* Zn(HS)(H$_{2}$O)$_{4}$⁺ (aq), distorted trigonal bipyramidal, singlet; ligand, in any protonation state: sulfide: ωB97M-V/SMD//B3LYP-D4 with no outer waters Wiberg bond order from Zn to HS 0.39, lowest Zn–OH2 Wiberg bond index 0.08, largest Wiberg index between zinc and any aqua ligand 0.11